Computed values

NpSm6O12 [R-3] by r2SCAN -> r2SCAN BTE mean free path Λ_50 at 50% thermal conductivity accumulation at room temperature 48.1 nm, four-phonon contribution to the total scattering rate of heat-carrying phonons at room temperature (BTE, r2SCAN) 8.1 %, bulk-normalised phonon thermal conductivity κ_ph/κ_ph,bulk at grain size d = 50 nm and T = 300 K (r2SCAN) 54.6 %
BiAl2As [I-42d], temperature: 300, mass of: Bi, mass: 121.8 by Boltzmann equation in r2SCAN+rVV10, with Bi's mass set to 121.8 -> average lattice thermal conductivity at room temperature (BTE, r2SCAN) with the atomic mass of one element changed 27.82 W/(m K), maximum directional κ_L at room temperature from the r2SCAN phonon Boltzmann transport equation with one element's mass modified 29.04 W/(m K), smallest principal component of the lattice thermal conductivity tensor at room temperature from the Boltzmann transport equation with r²SCAN and a modified mass for one element 25.38 W/(m K), ratio of maximum to minimum directional lattice thermal conductivity at room temperature from the Boltzmann transport equation with r2SCAN and an altered atomic mass for one element 1.14, mean phonon thermal conductivity of the isotopically pure crystal at room temperature from the Boltzmann transport equation in r2SCAN, with the mass of one element altered 27.82 W/(m K), mean relative phonon linewidth at room temperature (BTE, r2SCAN, one element's mass changed) 0.32 %
SnAsTe3 [R3m] by optB88-vdW -> total magnetic moment per atom 0.0 μB per atom
ZnCu2SiSe2S2 [C2] by an optimally tuned hybrid (PBE-based, with a spin-orbit correction) -> calculated difference between the minimum direct gap and the fundamental gap with the optimally tuned hybrid functional 0.00 eV
Sr7SnSb2O2 [I4/mmm], no spin by r2SCAN -> formation energy from the elements -1.8 eV per atom
TiGeO4 [Cmmm], gap: own, wavelength: 589, thickness: 500 by r2SCAN with independent particles and r2SCANh's gap, at long wavelengths -> static refractive index in the independent-particle approximation 2.225, long-wavelength birefringence in the independent-particle approximation 0.161
GaInMgO4 [P4_122] by r2SCAN -> formation energy from the elements -2.3 eV per atom
ZnYPO [R-3m] by r2SCAN -> formation energy from the elements -2.1 eV per atom
Cu4Tm3Ge4 [Immm] by r2SCAN -> λ⟨ω²⟩ (r2SCAN) 47 meV², α²F-weighted log-average phonon energy from r2SCAN 13.3 meV
K2PtSe2 [Immm] by Boltzmann equation in r2SCAN+rVV10 -> coherence fraction κ_C/(κ_P + κ_C) at room temperature from r2SCAN BTE calculations 2.76 %, anisotropy factor κ_lat(max)/κ_lat(min) at room temperature from the BTE with the r2SCAN meta-GGA 3.67, r2SCAN BTE phonon thermal conductivity κ_ph in the direction of poorest heat conduction at room temperature 1.68 W/(m K), average relative linewidth ⟨Γ/ω⟩ at room temperature from the r2SCAN phonon Boltzmann equation 2.21 %, direction-averaged lattice contribution to the thermal conductivity at room temperature from Boltzmann transport theory at the r2SCAN level 3.20 W/(m K)
Nb5Te4 [I4/m] by G₀W₀@r2SCAN -> hot-electron lifetime at 2 eV (G0W0) 5.7 fs, λ_IMFP of electrons at an energy of 2 eV (G0W0) 1.1 nm, λ_IMFP of electrons at an energy of 5 eV (G0W0) 0.8 nm, τ_h at 2 eV (G₀W₀) 6.1 fs, hole IMFP at 2 eV (G0W0) 1.2 nm
FeAgCl5 [C2/c] by HSE06 (remark: without spin-orbit coupling) -> minimum direct CB1–CB2 splitting near the CBM (HSE06, up to 5 eV) 0.24 eV
ZnGaAsS [R3m] by r2SCAN+rVV10 -> bulk modulus B_0 76 GPa
In5P3Te3 [Pmm2] by r2SCAN -> formation energy from the elements -0.4 eV per atom
LiSrCu [C2/m] by G₀W₀@r2SCAN -> hot-electron lifetime at 2 eV (G0W0) 3.15 fs, λ_IMFP of electrons at an energy of 2 eV (G0W0) 1.2 nm, λ_IMFP of electrons at an energy of 5 eV (G0W0) 0.3 nm, τ_h at 2 eV (G₀W₀) 6.2 fs, hole IMFP at 2 eV (G0W0) 1.3 nm
Al4CoSc2Si2 [I4/mmm] by r2SCAN -> total magnetic moment per atom 0.0 μB per atom